| Formula | Symmetry | Case | Method | Result |
|---|---|---|---|---|
| Nb2CN | Pm | O substituting for C (site 1 of 3), 1 in 6 | LAK | DOS near EF (about ±0.4 eV) 0.366 states/eV per atom |
| orthorhombic Ti2GaAl | Pmmm, #47 | in-plane biaxial strain of +1%, (001)-oriented, i.e. {100} in the tetragonal setting | DFT (PBE) | DOS near EF (about ±0.4 eV) 0.832 states/eV per atom |
| ZrNi4As2 | P42/mnm | - | PW91 | DOS near EF (about ±0.4 eV) 0.721 states/eV per atom |
| tetragonal Hf4N3 | I4/mmm, #139 | nitrogen-site phosphorus (site 1 of 2), 6.67% P doping | DFT (PBEsol) | DOS near EF (about ±0.4 eV) 0.434 states/eV per atom |
| SnZnSeTe | R3m | In substituting for Sn, 1 in 7 | r2SCAN meta-GGA | DOS near EF (about ±0.4 eV) 0.214 states/eV per atom |
| Al13Os4 | C2/m | Sn substituting for Al (site 1 of 7), 7.69% Sn | r2SCAN meta-GGA | DOS near EF (about ±0.4 eV) 0.165 states/eV per atom |
| TaNbCo6 | Fm-3m | Mo substituting for Ta, 1 in 4 | DFT (PBEsol) | DOS near EF (about ±0.4 eV) 1.035 states/eV per atom |
| Ge2PbC3 | - | two-dimensional structure, +1.2% in-plane biaxial strain | MS2 | DOS near EF (about ±0.4 eV) 0.164 states/eV per atom |
| tetragonal ZrTiN2 | P4/mmm, #123 | nitrogen-site oxygen (next to 4 Ti and 2 Zr), 25% O doping | DFT-LDA | DOS near EF (about ±0.4 eV) 0.522 states/eV per atom |
| Ba2TaSnO6 | P4/mmm | Sb substituting for Sn, 1 in 4 | DFT-LDA | DOS near EF (about ±0.4 eV) 0.079 states/eV per atom |
| Zr2CN | P-3m1 | neutral Zr vacancy (next to 6 C), 36-atom cell | DFT (PBEsol) | DOS near EF (about ±0.4 eV) 0.304 states/eV per atom |
| tetragonal Ru2GeSi | P4/mmm, #123 | silicon-site arsenic, 25% As doping | r2SCAN meta-GGA | DOS near EF (about ±0.4 eV) 0.227 states/eV per atom |
| monoclinic Ga4PNAs2 | Pm, #6 | - | DFT (PBE) | DOS near EF (about ±0.4 eV) 0.121 states/eV per atom; mixing energy relative to Ga2PAs and Ga2NAs in the R3m structure 31.53 meV/atom |
| rhombohedral PbCdTe2 | R-3m, #166 | neutral lead-on-tellurium antisite, simulation box of 28 atoms | r2SCAN meta-GGA | DOS near EF (about ±0.4 eV) 0.168 states/eV per atom |
| B2 IrAl | Pm-3m, #221 | neutral iridium-on-aluminum antisite, simulation box of 32 atoms | AM05 | DOS near EF (about ±0.4 eV) 0.361 states/eV per atom |
| orthorhombic Sr2Cu6P5 | Fmmm, #69 | phosphorus-site chlorine (site 3 of 3), substitution level 1/10 | DFT (PBE) | DOS near EF (about ±0.4 eV) 0.297 states/eV per atom |